Formula, Functional, Remark, Result
crystalline AlMo on amorphous HfSiO4 with 4.5 O/nm² between them, r2SCAN with HSE06 band edges, a learned potential made the glass; doubtful, ΦBp 4.451 eV
Al2O3–AlCu interface, r2SCAN with HSE06 band edges, a learned potential made the glass; doubtful, ΦBp 4.439 eV
Al2O3/InP (001) heterojunction, r2SCAN with hybrid band edges, a learned potential made the glass; this method failed its lab check, VBO (barrier for holes) 3.20 eV; barrier from the valence band of InP to the conduction band of Al2O3 3.92 eV
TaO1.82N0.45/4H-SiC heterojunction, r2SCAN with hybrid band edges, a learned potential made the glass, VBO (barrier for holes) 1.088 eV
ZrO2–Ru3Al interface, r2SCAN with HSE06 band edges, a learned potential made the glass; doubtful, ΦBp 3.702 eV
Mn3Ni on amorphous SiO2, r2SCAN with HSE06 band edges, a learned potential made the glass; doubtful, ΦBp 4.962 eV
ZrO2–Sb3Ca interface, r2SCAN with HSE06 band edges, a learned potential made the glass; doubtful, ΦBp 4.088 eV
Y0.8Al0.2O1.5/GaN heterojunction, r2SCAN with hybrid band edges, a learned potential made the glass, VBO (barrier for holes) 1.092 eV
"Al2O3–crystalline Ti3MoN4 interface, interfacial oxygen 2 nm⁻²", r2SCAN with HSE06 band edges, a learned potential made the glass; doubtful, ΦBp 3.771 eV
HfSiO4–Al3Sb interface, r2SCAN with HSE06 band edges, a learned potential made the glass; doubtful, ΦBp 4.934 eV
Al0.8Sc0.2O1.5/GaN heterojunction, r2SCAN with hybrid band edges, a learned potential made the glass, VBO (barrier for holes) 1.115 eV
largely disordered Zn3Ti on amorphous HfSiO4 with 2 O/nm² between them, r2SCAN with HSE06 band edges, a learned potential made the glass; doubtful, ΦBp 4.652 eV
"Al2O3–crystalline W3ZrN4 interface, interfacial oxygen 4.5 nm⁻²", r2SCAN with HSE06 band edges, a learned potential made the glass; doubtful, ΦBp 3.479 eV
HfO2–In3Pt interface, r2SCAN with HSE06 band edges, a learned potential made the glass; doubtful, ΦBp 3.836 eV
"HfO2–largely disordered LuRu interface, interfacial oxygen 2 nm⁻²", r2SCAN with HSE06 band edges, a learned potential made the glass; doubtful, ΦBp 4.237 eV
Al2O3–largely disordered RuSr interface, r2SCAN with HSE06 band edges, a learned potential made the glass; doubtful, ΦBp 5.06 eV
Pt (110)/1L-PbI2, r2SCAN+rVV10 with HSE06 band edges, "the sheet didn't stay whole; this method failed a lab check: a barrier's change between two contacts, against spectra", ΦBp 1.743 eV
SiO2/AlN (0001) heterojunction, r2SCAN with HSE06 band edges, a learned potential made the glass; this method missed its lab check, VBO (barrier for holes) 0.41 eV; barrier from the valence band of AlN to the conduction band of SiO2 6.15 eV
In (101)/1L-PbI2, r2SCAN+rVV10 with HSE06 band edges, "this method failed a lab check: a barrier's change between two contacts, against spectra", ΦBp 2.835 eV
amorphous P0.6Hf0.4O1.97N0.22 on 4H-SiC, r2SCAN with hybrid band edges, a learned potential made the glass, VBO (barrier for holes) 1.584 eV
Ti0.7Nb0.3O1.84N0.2/GaN heterojunction, r2SCAN with hybrid band edges, a learned potential made the glass, VBO (barrier for holes) 0.41 eV
"ZrO2–crystalline Ti3Pt interface, interfacial oxygen 4.5 nm⁻²", r2SCAN with HSE06 band edges, a learned potential made the glass; doubtful, ΦBp 4.263 eV
amorphous Zr0.8Ga0.2O1.9 on 4H-SiC, r2SCAN with hybrid band edges, a learned potential made the glass, VBO (barrier for holes) 2.088 eV
HfO2–Zn interface, r2SCAN with HSE06 band edges, a learned potential made the glass; doubtful, ΦBp 4.001 eV